Calculated properties

With r2SCAN+rVV10, we obtain for C$_{19}$H$_{14}$FN$_3$O$_3$ (space group #2) a volume per atom of 9.9 Å^3/atom.

Calculations on LiMgPO4 (space group Pnma) with r²SCAN yield a V$_{zz}$ at the Li nucleus of -0.076 ×10²¹ V/m², an EFG asymmetry (Li) of 0.24, an abs(C$_Q$) for Li of 0.073 MHz, a position of the highest-frequency peak in the lithium NQR spectrum of 0.037 MHz, a V$_{zz}$ at the Mg nucleus of 1.14 ×10²¹ V/m² and an EFG asymmetry (Mg) of 0.16.

Calculations on RbK2CrH6 (space group Fm-3m) with r²SCAN yield a volume per atom of 16.3 Å^3/atom.

With r2SCAN+U shifted to the HSE06 gap, we obtain for KSrUBr$_6$ (space group #163) a refractive index in the long-wavelength limit of 1.71, an electronic dielectric constant of 2.94, an index of refraction at 589 nm of 1.76, a long-wavelength birefringence of 0.022, a birefringence (λ = 589 nm) of 0.025 and an Abbe number V$_d$ of 21.

With r²SCAN, we obtain for K2Al2Sb2O7 (space group P-3m1) an occupation n_3p per K atom of 6.0, an occupied K 3p band centre relative to the VBM of -11.67 eV, an occupation n_3p per Al atom of 0.7, an occupied Al 3p band centre relative to the VBM of -3.05 eV, an occupation n_5s per Sb atom of 1.4 and an occupied Sb 5s band centre relative to the VBM of -5.68 eV.

Calculations on Ni$_5$Pt (space group #38) with r²SCAN yield a mean atoms-in-molecules (AIM) basin volume for Ni of 10.7 Å3 and a mean atoms-in-molecules (AIM) basin volume for Pt of 16.0 Å3.

With r2SCAN+U shifted to the HSE06 gap, we obtain for Rb$_2$ZnCo$_3$F$_{12}$ (space group #2) a theoretical absorption edge offset above E$_g$ of 0.02 eV, a threshold energy for direct absorption of 10 per micrometer of 2.75 eV, an α at 589 nm (direct transitions only) of 0.00 per μm and an ideal PCE at 0.5 μm absorber thickness (direct transitions only) of 18.3 %.

Calculations on Na$_2$PrDyO$_4$ (space group #119) with r²SCAN yield a density of states effective mass for electrons of 0.41 mₑ, a conduction band effective density of states N$_c$ at 300 K of 6.6e+18 cm^-3, a CB1–CB2 separation of 0.26 eV, an effective mass of holes of 1.0 mₑ, a hole DOS mass m$_{dh}$ of 5.1 mₑ and an effective density of states in the valence band at 300 K of 2.9e+20 cm^-3.

With r²SCAN, we obtain for Ca$_2$La$_2$PdPt$_2$ (space group #12) a CIE 1976 lightness of 71, a CIE a* of 2, a CIE 1976 b* coordinate of 7 and a C* of 8.

Calculations on BiMgO$_2$F (space group #99) with GW (G₀W₀@r2SCAN) yield a theoretical smallest direct gap of 4.60 eV, a quasiparticle renormalization factor Z at the VBM of 0.76, a QP weight at the CBM of 0.84, a theoretical band-gap energy (incl. SOC) of 3.88 eV and a theoretical smallest direct gap including spin–orbit coupling (SOC) of 4.25 eV.

With r2SCAN+rVV10, we obtain for Rb$_2$TeBr$_2$Cl$_4$ (space group #87) a B/G ratio of 2.42, a longitudinal speed of sound of 2.64 km/s, a transverse sound velocity of 1.36 km/s, an average sound speed v$_{avg}$ of 1.53 km/s, a Debye temp. of 145 K and an amorphous limit of the lattice thermal conductivity of 0.30 W/mK.

With r²SCAN, we obtain for RuIr$_5$ (space group #65) a closest Ir–Ir contact distance of 2.69 angstrom and a nearest-neighbour Ru–Ir distance of 2.69 angstrom.

Calculations on Sc8Ni2Ag (space group C2/m) with r²SCAN yield an average Bader charge of Sc of 0.90 e, an average Bader charge of Ni of -2.60 e and an average Bader charge of Ag of -2.02 e.

Calculations on RaSrBiAt (space group #160) with r2SCAN+rVV10 yield a V$_{zz}$ at the Ra nucleus of 6.37 ×10²¹ V/m², an EFG asymmetry (Ra) of 0.00, a V$_{zz}$ at the Sr nucleus of 3.68 ×10²¹ V/m², an EFG asymmetry (Sr) of 0.00, an abs(C$_Q$) for Sr of 27.1 MHz and a position of the highest-frequency peak in the strontium NQR spectrum of 4.52 MHz.

With r²SCAN, we obtain for BaNiRhSb2 (space group I-4m2) a reflectance at 450 nm of 35 %, a reflectance at 550 nm of 40 %, a reflectance at 633 nm of 44 % and a reflectance at 650 nm of 46 %.

Calculations on Sc$_7$BCl$_{12}$ (space group #146) with r2SCAN shifted to the HSE06 gap yield a refractive index in the long-wavelength limit of 2.99, an electronic dielectric constant of 8.95, an index of refraction at 589 nm of 2.52, a long-wavelength birefringence of 0.414, a birefringence (λ = 589 nm) of 1.039 and a threshold energy for direct absorption of 1 per micrometer of 0.98 eV.

Calculations on SrNi$_2$Sn (space group #51) with r²SCAN yield a V$_{zz}$ at the Sr nucleus of -2.15 ×10²¹ V/m², an EFG asymmetry (Sr) of 0.82, an abs(C$_Q$) for Sr of 15.9 MHz, a position of the highest-frequency peak in the strontium NQR spectrum of 2.50 MHz, a V$_{zz}$ at the Sn nucleus of -7.53 ×10²¹ V/m² and an EFG asymmetry (Sn) of 0.25.

With HSE, we obtain for C18H12Lu2O14 (space group P-1) a theoretical band-gap energy of 4.32 eV.

Calculations on HfTe$_6$Cl$_6$ (space group #57) with r2SCAN+rVV10 shifted to the HSE06 gap yield a refractive index along the a axis at 589 nm of 3.05, a refractive index along the b axis at 589 nm of 2.92 and a refractive index n in the crystallographic c direction at λ = 589 nm of 3.39.

Calculations on La$_2$PtAs (space group #63) with r2SCAN+rVV10 yield an orbital-resolved DOS at E$_F$ for La 5d (eV⁻¹ per La atom) of 1.01, an orbital-resolved DOS at E$_F$ for La 4f (eV⁻¹ per La atom) of 0.080, an orbital-resolved DOS at E$_F$ for Pt 5d (eV⁻¹ per Pt atom) of 0.15, an orbital-resolved DOS at E$_F$ for As 4s (eV⁻¹ per As atom) of 0.006 and an orbital-resolved DOS at E$_F$ for As 4p (eV⁻¹ per As atom) of 0.092.

Calculations on Sc$_2$Cu$_3$Au (space group #99) with r²SCAN yield an average Bader charge of Sc of 1.57 e, an average Bader charge of Cu of -0.64 e and an average Bader charge of Au of -1.22 e.

With r²SCAN, we obtain for Sr$_3$Pt$_2$Au (space group #65) an average Bader charge of Sr of 1.36 e, an average Bader charge of Pt of -1.48 e and an average Bader charge of Au of -1.12 e.

Calculations on RuSbO4 (space group P21/c) with r²SCAN yield a volume per atom of 11.3 Å^3/atom.

With r²SCAN, we obtain for Sc3PdSi2 (space group Pnma) a theoretical band-gap energy of 0.00 eV.